Formula & Symmetry & System & Method & Remark & Result \\
\hline
rhombohedral Ga$_2$Al$_5$As$_5$Sb$_2$ & No. 160 & - & PBEsol & doubtful: the gap is so narrow that the bands may be inverted & hole effective mass (harmonic mean over directions) 0.162 m_e \\
tetragonal Hf$_2$TaWSi$_2$ & No. 115 & - & AM05 & - & density of states within about 0.4 eV of the Fermi energy 0.403 states/eV per atom \\
orthorhombic AlTaPt$_2$ & No. 25 & fixed MgTaPt$_2$ cell & HISS+SOC & - & computed band-gap energy 0.00 eV \\
hexagonal TiSe & No. 187 & - & PET-OMAD-S (machine-learned potential) & - & Hill shear modulus 87.97 GPa; modulus of elasticity (Hill average) 212.2 GPa; stiffness matrix element C11 192.6 GPa; stiffness matrix element C12 60.07 GPa; stiffness matrix element C13 81.00 GPa; stiffness matrix element C33 277.2 GPa \\
RuCu2Al & F-43m & - & HSEsol & - & density of states within about 0.2 eV of the Fermi energy 0.220 states/eV per atom; Fermi velocity averaged over the Fermi surface 7.780 10⁵ m/s \\
trigonal InNiVBr$_6$ & No. 149 & - & PBEsol+DMFT & not the ground state & highest long-lived on-site d-electron moment in the paramagnetic (PM) phase 2.979 Bohr magnetons; maximum equal-time d-shell moment 3.119 Bohr magnetons \\
NbW4 & I4/mmm & - & SevenNet-0 (machine-learned potential) & - & lowest ω$_{opt}$(Γ) (< 0 if imaginary) 57.23 1/cm \\
tetragonal Co$_2$RhAl$_3$ & No. 123 & - & MACE-MPA-0 (machine-learned potential) & - & atomic volume 12.3 A^3/atom \\
hexagonal Hf$_2$S & No. 194 & +1.2% biaxial strain parallel to (10$\bar{1}$0) & HSE06 & - & atomic volume 19.7 A^3/atom \\
TiNbMoPt & F-43m & - & HSE06 & - & heat of formation -0.50 eV/atom \\
A15 V$_3$Au & - & +2.4% (001) biaxial strain, out-of-plane dimension fixed & r2SCAN & doubtful: the average over energy may be far from the value at the Fermi level itself, and can even change the other way & density of states within about 0.2 eV of the Fermi energy 1.669 states/eV per atom \\
orthorhombic InGaNAs & No. 26 & - & PET-OMat-S (machine-learned potential) & - & Debye temperature (elastic) 308.4 K \\